Relaxed structures from a DFT study of H2O2 adsorbed on Ir(111) precovered with 2.5 Me-amd per nm²

They can include metastable forms and reference structures, such as a clean host or a free molecule. Learned potentials proposed many of the starting structures, and made any amorphous part.

A slab (C16H38Ir150N8O2), relaxed in rev-vdW-DF2 with the first 100 atoms held:
214
Lattice="13.643 0 0 -6.8215 11.8152 0 0 0 30" pbc="T T F"
Ir 1.364 0.788 6
Ir 4.093 0.788 6
Ir 6.821 0.788 6
Ir 9.55 0.788 6
Ir 12.279 0.788 6
Ir 0 3.151 6
Ir 2.729 3.151 6
Ir 5.457 3.151 6
Ir 8.186 3.151 6
Ir 10.914 3.151 6
Ir -1.364 5.514 6
Ir 1.364 5.514 6
Ir 4.093 5.514 6
Ir 6.822 5.514 6
Ir 9.55 5.514 6
Ir -2.729 7.877 6
Ir 0 7.877 6
Ir 2.729 7.877 6
Ir 5.457 7.877 6
Ir 8.186 7.877 6
Ir -4.093 10.24 6
Ir -1.364 10.24 6
Ir 1.364 10.24 6
Ir 4.093 10.24 6
Ir 6.822 10.24 6
Ir 0 0 8.228
Ir 2.729 0 8.228
Ir 5.457 0 8.228
Ir 8.186 0 8.228
Ir 10.914 0 8.228
Ir -1.364 2.363 8.228
Ir 1.364 2.363 8.228
Ir 4.093 2.363 8.228
Ir 6.822 2.363 8.228
Ir 9.55 2.363 8.228
Ir -2.729 4.726 8.228
Ir 0 4.726 8.228
Ir 2.729 4.726 8.228
Ir 5.457 4.726 8.228
Ir 8.186 4.726 8.228
Ir -4.093 7.089 8.228
Ir -1.364 7.089 8.228
Ir 1.364 7.089 8.228
Ir 4.093 7.089 8.228
Ir 6.821 7.089 8.228
Ir -5.457 9.452 8.228
Ir -2.729 9.452 8.228
Ir 0 9.452 8.228
Ir 2.729 9.452 8.228
Ir 5.457 9.452 8.228
Ir 0 1.575 10.456
Ir 2.729 1.575 10.456
Ir 5.457 1.575 10.456
Ir 8.186 1.575 10.456
Ir 10.914 1.575 10.456
Ir -1.364 3.938 10.456
Ir 1.364 3.938 10.456
Ir 4.093 3.938 10.456
Ir 6.822 3.938 10.456
Ir 9.55 3.938 10.456
Ir -2.729 6.301 10.456
Ir 0 6.301 10.456
Ir 2.729 6.301 10.456
Ir 5.457 6.301 10.456
Ir 8.186 6.301 10.456
Ir -4.093 8.665 10.456
Ir -1.364 8.665 10.456
Ir 1.364 8.665 10.456
Ir 4.093 8.665 10.456
Ir 6.821 8.665 10.456
Ir -5.457 11.027 10.456
Ir -2.729 11.027 10.456
Ir 0 11.027 10.456
Ir 2.729 11.027 10.456
Ir 5.457 11.027 10.456
Ir 1.364 0.788 12.684
Ir 4.093 0.788 12.684
Ir 6.821 0.788 12.684
Ir 9.55 0.788 12.684
Ir 12.279 0.788 12.684
Ir 0 3.151 12.684
Ir 2.729 3.151 12.684
Ir 5.457 3.151 12.684
Ir 8.186 3.151 12.684
Ir 10.914 3.151 12.684
Ir -1.364 5.514 12.684
Ir 1.364 5.514 12.684
Ir 4.093 5.514 12.684
Ir 6.822 5.514 12.684
Ir 9.55 5.514 12.684
Ir -2.729 7.877 12.684
Ir 0 7.877 12.684
Ir 2.729 7.877 12.684
Ir 5.457 7.877 12.684
Ir 8.186 7.877 12.684
Ir -4.093 10.24 12.684
Ir -1.364 10.24 12.684
Ir 1.364 10.24 12.684
Ir 4.093 10.24 12.684
Ir 6.822 10.24 12.684
Ir 2.728 0.002 14.911
Ir 8.185 0.001 14.879
Ir 1.376 2.352 14.916
Ir 4.079 2.351 14.918
Ir 6.824 2.382 14.915
Ir 9.565 2.354 14.916
Ir 12.268 2.351 14.911
Ir -2.725 4.726 14.884
Ir 0.004 4.743 14.914
Ir 2.732 4.726 14.882
Ir 5.481 4.713 14.916
Ir 8.186 4.724 14.91
Ir -1.349 7.081 14.915
Ir 1.365 7.09 14.913
Ir 4.096 7.09 14.885
Ir 6.84 7.076 14.916
Ir 9.539 7.079 14.914
Ir 0.016 9.442 14.917
Ir 2.718 9.44 14.917
Ir 8.185 9.45 14.884
Ir -2.728 9.469 14.913
Ir 5.452 9.473 14.917
Ir -1.382 11.804 14.911
Ir 4.095 11.814 14.909
Ir 6.806 11.809 14.918
Ir -1.397 8.664 17.05
Ir 0.02 1.598 17.059
Ir 5.489 1.578 17.053
Ir 8.182 1.558 17.066
Ir -1.367 3.936 17.062
Ir 1.375 3.948 17.061
Ir 9.583 3.939 17.052
Ir 4.08 3.954 17.068
Ir -2.732 6.294 17.066
Ir 2.758 6.282 17.064
Ir 5.428 6.324 17.06
Ir 4.095 8.646 17.076
Ir -4.099 8.674 17.063
Ir 6.819 8.665 17.06
Ir -5.475 10.999 17.055
Ir 0.013 11.045 17.061
Ir 2.696 11.025 17.052
Ir 2.733 1.579 17.196
Ir 10.92 1.572 17.199
Ir 6.82 3.945 17.194
Ir -0.012 6.31 17.203
Ir 8.179 6.298 17.202
Ir 1.35 8.664 17.196
Ir -2.726 11.035 17.198
Ir 5.462 11.033 17.201
N 2.782 1.381 19.247
N 10.969 1.387 19.249
N 6.879 4.107 19.242
N 8.09 6.113 19.25
N 1.304 8.486 19.243
N -2.807 11.205 19.248
N 0.099 6.478 19.252
N 5.378 11.209 19.254
H 5.497 2.539 19.374
H 2.02 3.316 19.445
H 10.18 3.315 19.436
H -1.294 4.931 19.435
H 3.804 5.293 19.392
H 4.566 7.198 19.394
H 8.897 8.035 19.409
H -1.34 9.724 19.43
H 6.841 9.728 19.431
H 2.068 10.424 19.431
C 3.306 0.328 19.886
C 11.499 0.339 19.892
C 7.516 5.088 19.892
C 0.796 7.428 19.888
C 2.087 2.393 20.04
C 10.27 2.398 20.04
C 6.16 3.111 20.04
C 1.979 9.511 20.039
C -2.119 10.192 20.05
C -0.556 5.451 20.061
C 8.697 7.17 20.058
C 6.079 10.209 20.061
H 1.049 2.082 20.274
H 9.242 2.074 20.294
O 3.637 5.737 20.273
O 4.678 6.771 20.294
H 2.998 9.189 20.322
H 0.164 4.695 20.425
H -2.805 9.39 20.378
H 5.401 9.414 20.422
H 6.851 2.387 20.51
H 9.668 6.851 20.484
H 5.533 3.589 20.812
H -1.089 5.89 20.923
H 8.027 7.498 20.871
H 1.409 9.763 20.949
H -1.626 10.637 20.931
H 6.595 10.668 20.922
H 2.626 2.633 20.971
H 10.816 2.651 20.964
C 3.064 0.183 21.374
C 11.276 0.211 21.384
C 7.577 5.046 21.402
C 1.03 7.305 21.377
H 2.073 0.568 21.641
H 2.028 7.674 21.634
H 10.275 0.569 21.654
H 0.982 6.261 21.698
H -3.712 10.948 21.678
H 4.536 10.984 21.709
H 7.532 4.017 21.773
H 8.502 5.497 21.775
H 6.724 5.602 21.827
H 3.809 0.74 21.967
H 12.008 0.803 21.959
H 0.285 7.88 21.953

A slab (C16H38Ir150N8O2), relaxed in rev-vdW-DF2 with the first 100 atoms held:
214
Lattice="13.643 0 0 -6.8215 11.8152 0 0 0 30" pbc="T T F"
Ir 1.364 0.788 6
Ir 4.093 0.788 6
Ir 6.821 0.788 6
Ir 9.55 0.788 6
Ir 12.279 0.788 6
Ir 0 3.151 6
Ir 2.729 3.151 6
Ir 5.457 3.151 6
Ir 8.186 3.151 6
Ir 10.914 3.151 6
Ir -1.364 5.514 6
Ir 1.364 5.514 6
Ir 4.093 5.514 6
Ir 6.822 5.514 6
Ir 9.55 5.514 6
Ir -2.729 7.877 6
Ir 0 7.877 6
Ir 2.729 7.877 6
Ir 5.457 7.877 6
Ir 8.186 7.877 6
Ir -4.093 10.24 6
Ir -1.364 10.24 6
Ir 1.364 10.24 6
Ir 4.093 10.24 6
Ir 6.822 10.24 6
Ir 0 0 8.228
Ir 2.729 0 8.228
Ir 5.457 0 8.228
Ir 8.186 0 8.228
Ir 10.914 0 8.228
Ir -1.364 2.363 8.228
Ir 1.364 2.363 8.228
Ir 4.093 2.363 8.228
Ir 6.822 2.363 8.228
Ir 9.55 2.363 8.228
Ir -2.729 4.726 8.228
Ir 0 4.726 8.228
Ir 2.729 4.726 8.228
Ir 5.457 4.726 8.228
Ir 8.186 4.726 8.228
Ir -4.093 7.089 8.228
Ir -1.364 7.089 8.228
Ir 1.364 7.089 8.228
Ir 4.093 7.089 8.228
Ir 6.821 7.089 8.228
Ir -5.457 9.452 8.228
Ir -2.729 9.452 8.228
Ir 0 9.452 8.228
Ir 2.729 9.452 8.228
Ir 5.457 9.452 8.228
Ir 0 1.575 10.456
Ir 2.729 1.575 10.456
Ir 5.457 1.575 10.456
Ir 8.186 1.575 10.456
Ir 10.914 1.575 10.456
Ir -1.364 3.938 10.456
Ir 1.364 3.938 10.456
Ir 4.093 3.938 10.456
Ir 6.822 3.938 10.456
Ir 9.55 3.938 10.456
Ir -2.729 6.301 10.456
Ir 0 6.301 10.456
Ir 2.729 6.301 10.456
Ir 5.457 6.301 10.456
Ir 8.186 6.301 10.456
Ir -4.093 8.665 10.456
Ir -1.364 8.665 10.456
Ir 1.364 8.665 10.456
Ir 4.093 8.665 10.456
Ir 6.821 8.665 10.456
Ir -5.457 11.027 10.456
Ir -2.729 11.027 10.456
Ir 0 11.027 10.456
Ir 2.729 11.027 10.456
Ir 5.457 11.027 10.456
Ir 1.364 0.788 12.684
Ir 4.093 0.788 12.684
Ir 6.821 0.788 12.684
Ir 9.55 0.788 12.684
Ir 12.279 0.788 12.684
Ir 0 3.151 12.684
Ir 2.729 3.151 12.684
Ir 5.457 3.151 12.684
Ir 8.186 3.151 12.684
Ir 10.914 3.151 12.684
Ir -1.364 5.514 12.684
Ir 1.364 5.514 12.684
Ir 4.093 5.514 12.684
Ir 6.822 5.514 12.684
Ir 9.55 5.514 12.684
Ir -2.729 7.877 12.684
Ir 0 7.877 12.684
Ir 2.729 7.877 12.684
Ir 5.457 7.877 12.684
Ir 8.186 7.877 12.684
Ir -4.093 10.24 12.684
Ir -1.364 10.24 12.684
Ir 1.364 10.24 12.684
Ir 4.093 10.24 12.684
Ir 6.822 10.24 12.684
Ir 5.455 0.018 14.907
Ir 8.185 0.004 14.873
Ir 1.367 2.361 14.881
Ir 4.095 2.36 14.907
Ir 6.808 2.354 14.916
Ir 9.547 2.387 14.915
Ir 12.278 2.361 14.882
Ir 0.004 4.749 14.913
Ir 2.741 4.715 14.919
Ir 5.445 4.715 14.914
Ir 8.185 4.728 14.908
Ir 10.897 4.722 14.915
Ir -1.35 7.082 14.915
Ir 1.362 7.087 14.909
Ir 4.093 7.087 14.873
Ir 6.842 7.077 14.911
Ir 9.533 7.098 14.949
Ir -5.454 9.447 14.927
Ir -2.741 9.439 14.908
Ir 0.017 9.443 14.909
Ir 2.714 9.439 14.925
Ir 5.458 9.454 14.897
Ir -6.811 11.797 14.934
Ir -4.105 11.803 14.908
Ir 4.095 11.811 14.894
Ir 6.822 3.93 17.043
Ir 2.758 6.3 17.049
Ir -1.369 8.692 17.049
Ir -2.699 11.046 17.048
Ir -0.006 1.601 17.064
Ir 2.698 1.573 17.054
Ir 8.196 1.558 17.066
Ir 10.92 1.566 17.065
Ir -1.352 3.917 17.058
Ir 1.357 3.919 17.067
Ir -2.708 6.306 17.05
Ir 5.439 6.313 17.058
Ir 4.098 8.644 17.078
Ir 6.776 8.652 17.065
Ir 0.015 11.035 17.052
Ir 2.726 11.045 17.07
Ir 5.453 11.029 17.098
Ir 5.464 1.583 17.201
Ir 4.094 3.937 17.194
Ir 9.559 3.937 17.19
Ir -0.005 6.303 17.191
Ir 8.178 6.287 17.196
Ir -4.073 8.696 17.191
Ir 1.356 8.668 17.211
Ir -5.437 11.028 17.194
N 4.178 3.769 19.249
N 9.419 4.074 19.246
N 8.096 6.005 19.24
N 0.085 6.435 19.243
N -4.016 8.925 19.239
N -5.243 10.92 19.247
N 5.336 1.734 19.253
N 1.228 8.48 19.263
H 5.288 9.134 19.287
H 4.126 11.071 19.253
H 6.721 0.187 19.444
H 0.292 0.745 19.438
H -1.333 4.913 19.413
H 3.485 5.732 19.447
H -3.11 7.05 19.429
H 10.94 2.665 19.504
H 7.263 7.9 19.507
H 1.815 10.47 19.475
O 5.097 11.033 19.485
C 4.657 2.696 19.889
C 8.597 4.931 19.863
C 0.739 7.406 19.893
C -4.505 9.999 19.875
C 1.049 0.22 20.035
C 5.935 0.663 20.046
C 10.053 3.027 20.043
C 3.519 4.806 20.04
C -0.553 5.382 20.03
C 7.265 6.924 20.012
C -3.19 7.989 19.998
H 6.214 6.576 20.062
H -2.16 8.376 20.133
C 1.758 9.563 20.094
O 5.237 9.701 20.118
H 9.382 2.157 20.181
H 1.842 0.955 20.275
H 2.474 4.527 20.276
H 0.16 4.583 20.31
H -1.625 11.693 20.297
H 2.776 9.34 20.461
H -1.033 5.78 20.94
H 6.4 1.044 20.972
H 10.379 3.402 21.028
H 4.061 5.021 20.977
H 7.65 7.073 21.035
H -3.628 7.754 20.983
H 1.098 9.78 20.952
H -6.262 11.684 20.956
C 8.188 4.657 21.296
C -4.192 10.175 21.346
C 4.397 2.554 21.375
C 0.947 7.279 21.388
H 8.24 3.585 21.515
H 7.155 4.985 21.464
H 3.425 2.985 21.639
H -3.177 9.825 21.571
H -4.259 11.224 21.646
H 4.388 1.501 21.674
H 0.988 6.226 21.688
H 1.889 7.752 21.688
H 5.166 3.068 21.978
H 8.828 5.183 22.024
H 0.134 7.76 21.959
H -4.894 9.601 21.974

A slab (C16H38Ir150N8O2), relaxed in rev-vdW-DF2 with the first 100 atoms held:
214
Lattice="13.643 0 0 -6.8215 11.8152 0 0 0 30" pbc="T T F"
Ir 1.364 0.788 6
Ir 4.093 0.788 6
Ir 6.821 0.788 6
Ir 9.55 0.788 6
Ir 12.279 0.788 6
Ir 0 3.151 6
Ir 2.729 3.151 6
Ir 5.457 3.151 6
Ir 8.186 3.151 6
Ir 10.914 3.151 6
Ir -1.364 5.514 6
Ir 1.364 5.514 6
Ir 4.093 5.514 6
Ir 6.822 5.514 6
Ir 9.55 5.514 6
Ir -2.729 7.877 6
Ir 0 7.877 6
Ir 2.729 7.877 6
Ir 5.457 7.877 6
Ir 8.186 7.877 6
Ir -4.093 10.24 6
Ir -1.364 10.24 6
Ir 1.364 10.24 6
Ir 4.093 10.24 6
Ir 6.822 10.24 6
Ir 0 0 8.228
Ir 2.729 0 8.228
Ir 5.457 0 8.228
Ir 8.186 0 8.228
Ir 10.914 0 8.228
Ir -1.364 2.363 8.228
Ir 1.364 2.363 8.228
Ir 4.093 2.363 8.228
Ir 6.822 2.363 8.228
Ir 9.55 2.363 8.228
Ir -2.729 4.726 8.228
Ir 0 4.726 8.228
Ir 2.729 4.726 8.228
Ir 5.457 4.726 8.228
Ir 8.186 4.726 8.228
Ir -4.093 7.089 8.228
Ir -1.364 7.089 8.228
Ir 1.364 7.089 8.228
Ir 4.093 7.089 8.228
Ir 6.821 7.089 8.228
Ir -5.457 9.452 8.228
Ir -2.729 9.452 8.228
Ir 0 9.452 8.228
Ir 2.729 9.452 8.228
Ir 5.457 9.452 8.228
Ir 0 1.575 10.456
Ir 2.729 1.575 10.456
Ir 5.457 1.575 10.456
Ir 8.186 1.575 10.456
Ir 10.914 1.575 10.456
Ir -1.364 3.938 10.456
Ir 1.364 3.938 10.456
Ir 4.093 3.938 10.456
Ir 6.822 3.938 10.456
Ir 9.55 3.938 10.456
Ir -2.729 6.301 10.456
Ir 0 6.301 10.456
Ir 2.729 6.301 10.456
Ir 5.457 6.301 10.456
Ir 8.186 6.301 10.456
Ir -4.093 8.665 10.456
Ir -1.364 8.665 10.456
Ir 1.364 8.665 10.456
Ir 4.093 8.665 10.456
Ir 6.821 8.665 10.456
Ir -5.457 11.027 10.456
Ir -2.729 11.027 10.456
Ir 0 11.027 10.456
Ir 2.729 11.027 10.456
Ir 5.457 11.027 10.456
Ir 1.364 0.788 12.684
Ir 4.093 0.788 12.684
Ir 6.821 0.788 12.684
Ir 9.55 0.788 12.684
Ir 12.279 0.788 12.684
Ir 0 3.151 12.684
Ir 2.729 3.151 12.684
Ir 5.457 3.151 12.684
Ir 8.186 3.151 12.684
Ir 10.914 3.151 12.684
Ir -1.364 5.514 12.684
Ir 1.364 5.514 12.684
Ir 4.093 5.514 12.684
Ir 6.822 5.514 12.684
Ir 9.55 5.514 12.684
Ir -2.729 7.877 12.684
Ir 0 7.877 12.684
Ir 2.729 7.877 12.684
Ir 5.457 7.877 12.684
Ir 8.186 7.877 12.684
Ir -4.093 10.24 12.684
Ir -1.364 10.24 12.684
Ir 1.364 10.24 12.684
Ir 4.093 10.24 12.684
Ir 6.822 10.24 12.684
Ir 0.004 0.003 14.882
Ir 4.105 2.348 14.913
Ir -1.361 2.385 14.917
Ir 1.364 2.389 14.913
Ir 6.82 2.357 14.926
Ir 9.552 2.36 14.886
Ir -2.709 4.722 14.915
Ir -0.002 4.729 14.912
Ir 2.714 4.718 14.905
Ir 5.474 4.717 14.912
Ir 8.171 4.716 14.909
Ir -1.362 7.109 14.919
Ir 1.368 7.088 14.879
Ir 4.098 7.103 14.912
Ir 6.821 7.104 14.919
Ir 9.551 7.085 14.883
Ir -2.707 9.445 14.915
Ir 2.749 9.445 14.917
Ir 5.461 9.448 14.914
Ir 8.171 9.445 14.915
Ir 0.002 9.459 14.909
Ir -4.087 11.812 14.88
Ir 1.35 11.803 14.918
Ir 4.098 11.812 14.879
Ir 5.481 0.004 14.958
Ir 4.068 3.958 17.041
Ir 1.385 8.64 17.047
Ir -0.002 1.536 17.07
Ir 2.704 1.559 17.058
Ir 8.234 1.571 17.064
Ir 10.902 1.562 17.071
Ir 9.545 3.936 17.058
Ir -2.748 6.301 17.064
Ir 0.014 6.336 17.058
Ir 2.717 6.301 17.063
Ir 5.45 6.271 17.059
Ir 8.205 6.306 17.061
Ir -4.091 8.655 17.06
Ir -5.456 11.044 17.069
Ir -2.779 11.027 17.059
Ir 2.756 11.036 17.068
Ir 5.461 11.062 17.059
Ir 5.425 1.599 17.191
Ir -1.372 3.935 17.187
Ir 1.342 3.938 17.195
Ir 6.804 3.928 17.2
Ir -1.366 8.674 17.202
Ir 4.101 8.652 17.197
Ir 6.819 8.655 17.193
Ir 0.017 11.018 17.192
N 5.354 1.838 19.242
N -1.197 3.917 19.238
N 1.144 3.991 19.242
N 4.31 8.608 19.244
N 6.646 8.735 19.238
N 0.086 10.789 19.242
N 6.689 3.761 19.253
N -1.215 8.84 19.254
H 11.011 0.067 19.397
H 7.809 0.856 19.422
H 10.407 3.471 19.389
H 3.211 3.75 19.411
H 2.294 8.085 19.431
H -4.924 8.537 19.42
H -2.383 11.782 19.44
H 12.969 0.674 19.458
H 8.175 5.214 19.469
H -2.641 7.329 19.473
C 5.903 2.88 19.883
C -0.031 4.02 19.885
C 5.476 8.779 19.884
C -0.448 9.741 19.883
C 4.512 0.912 19.998
C 11.223 3.818 20.039
C 2.366 4.075 20.037
C 7.337 4.804 20.05
C 7.869 8.891 20.022
C 0.87 11.752 20.015
H 3.48 1.297 20.113
C -1.825 7.78 20.055
C 3.104 8.483 20.06
H 1.888 11.379 20.229
O 12.699 0.278 20.334
O 11.237 0.421 20.304
H 6.645 5.642 20.262
H -1.098 6.974 20.276
H -5.589 9.954 20.266
H -2.718 4.803 20.447
H 2.579 5.115 20.353
H 2.781 9.463 20.452
H 11.327 3.082 20.85
H 2.323 3.422 20.925
H 3.254 7.789 20.906
H 7.2 0.205 20.965
H 4.932 0.687 20.992
H 7.738 4.406 20.996
H -2.246 8.164 20.999
H 7.838 8.297 20.951
C 5.615 3.09 21.355
C -0.038 4.17 21.391
C 5.468 9.041 21.372
C -0.176 9.55 21.36
H 4.655 2.649 21.64
H 5.573 4.161 21.588
H -0.069 8.484 21.596
H 6.28 9.724 21.641
H -0.964 4.641 21.736
H 0.801 4.788 21.73
H 4.534 9.523 21.678
H 0.744 10.054 21.667
H 0.039 3.184 21.88
H 5.586 8.108 21.95
H 6.397 2.641 21.989
H -1.001 9.945 21.977
